| compound | symmetry | case | method | remark | result |
|---|---|---|---|---|---|
| Mo(NH₂)(CO)₅* → Mo(NH₂)(CO)₄* + CO* on the Mo/N-terminated β-Mo₂N(001) surface | - | - | harmonic transition-state theory on RPBE//rev-vdW-DF2 | a ligand is bound by another atom than usual; only an estimate, as no saddle converged | log10 of the site-normalized backward rate constant in s⁻¹ at unit coverages, 300 °C -1.9 |
| 4H-SiC | - | molybdenum at an interstitial site, 4H polytype, charge +1, spin 1/2, about C3v symmetry, nucleus: Si with 4 C at 1.88 to 1.89 Å, 3.67 Å from the atom with the most spin, mean of 3 alike | r2SCAN on HSE06 geometries | - | net spin within the atom's Voronoi cell 0.006 electrons |
| reaction Ir(CH2CHCHCH2)(Cp)* + O* → Ir(CH2CHCCH2)(Cp)* + OH* on Ir(211) precovered with 7.7 O per nm² | - | A = 1.82 nm² | harmonic transition-state theory on RPBE//rev-vdW-DF2 | may be too fast, as any rise to the separated fragments isn't counted | log10 of the forward rate constant in s⁻¹ at 200 °C, per site at unit coverages 0.6; log10 of the forward rate constant in s⁻¹ at 300 °C, per site at unit coverages 2.8; log10 of the forward rate constant in s⁻¹ at 400 °C, per site at unit coverages 4.4 |
| amorphous indium gallium zinc oxide with an atomic ratio of In:Ga:Zn = 3:2:1 | - | O atom (bonded to 2 In and 1 Ga at 1.86 to 2.12 Å), quenched structure 3, no defects | r2SCAN with semicore states | such values missed their lab check; a learned potential made the glass | nuclear quadrupole coupling constant C_Q of ¹⁷O 6.06 MHz |
| Cu–P(CH₃)₃ bond cleavage in Cu(P(CH₃)₃)*, giving Cu* and P(CH₃)₃*, on Al/Cu-terminated η2-CuAl(001) (axes b < c < a) | - | - | RPBE//rev-vdW-DF2 | this method puts whole depositions too far uphill | reaction energy relative to isolated adsorbed species, without coadsorbate interactions 0.43 eV |
| one H captured at an O vacancy in the amorphous phase of In₂O₃ (cells of 150 atoms) | - | - | HISS | a learned potential made the glass; not checked against measurements; leaves out sites that trap nothing; some of its traps are shallow in r2SCAN, and may ionise in a larger cell | standard deviation of the ε(+1/-1) transition level across defect sites 0.54 eV; site-to-site standard deviation of the +1/-1 thermodynamic transition level, allowing any energy-lowering hop in each charge state 0.45 eV |
| non-crystalline SiC hydrogenated to 42 at.% H (cell formula Si₄₀C₄₄H₆₀) | - | reaction Si-C + H2S → Si-SH + H-C of one molecule with one Si-C bond, local environment of one typical 1.86 Å bond: 1 H and 3 C around the attacked Si, 4 Si around the leaving C, whose remaining bonds make 95°, 104° and 109° with that bond | PBE0-D3(BJ) on r2SCAN+rVV10 geometries | barely checked against measurements; the glass is a bond-switching model; probably about 0.2 eV too low, to judge by coupled cluster on molecules | transition state energy ETS (referenced to the free gas and pristine glass) 3.11 eV; barrier height from the molecule's lowest-energy configuration adjacent to the bond 2.84 eV |
| Cu₃Al | Pmmn, #59 | isolated [001] nanowire with a diameter of 0.49 nm, made, 7-atom periodic unit of composition Al₂Cu₅, a shorter than b | PBEsol on rescaled r2SCAN geometries | this method missed its lab check on elements' work functions; partly reconstructed from the ideal cut; run without spin, though it may be magnetic | work function 4.24 eV |
| (2×1) Si(100) with one fluorine atom chemisorbed on each atom of the surface dimers | - | etch step (*Ge)2(*GeF)SiF + F2(g) → (*Ge)(*GeF)SiF2 + *GeF (F2 breaking the Si-Ge back bond; Ge in place of three of the site's Si neighbours), in-plane cell area of 1.18 nm² | rev-vdW-DF2//r2SCAN+rVV10 | not checked against measurements | relative energy of the product (separated reactants = 0) -6.22 eV |
| freestanding (100)-oriented antipolar Pbca Hf₀.₅Zr₀.₅O₂ thin film with a thickness of 6 cation layers | - | 10.0 x 5.2 x 5.1 Å reference cell for hkl, interleaved Hf and Zr planes, top and bottom surfaces each with 2 HF adsorbed per 27 Å² cell | HSE06 on r2SCAN+rVV10 geometries | not checked against measurements; the bare film is only metastable; sensitive to the arrangement of H | ionisation potential shift relative to the clean slab (measured from the bulk valence band maximum, averaged over the two faces) 0.31 eV |
| N DB with two Si back bonds near the Si₃N₄/Al₀.₂₅Ga₀.₇₅N interfaces on the polar faces | - | 2.7 Å into the amorphous Si3N4 from interface 1, the metal face, (0001), of Al0.25Ga0.75N against Si3N4, total charge +1, reaction: among the atoms of N-H + H on an anion, a step that breaks Al-H, N-H and N-H and forms H-H and N-H | HSE06 | one path at one site in one model; not checked against measurements | reaction energy 0.12 eV |
| wurtzite GaN | P6₃mc, #186 | nitrogen-site vacancy paired with arsenic replacing nitrogen, total spin moment of 1 μB in the 0 charge state and 0 μB in the -1 charge state | DD-r2SCAN | such values missed their lab check | vertical optical transition energy for electron ionization at q = -1 1.34 eV; Eem for hole capture at q = -1 (vertical, if radiative) 2.35 eV |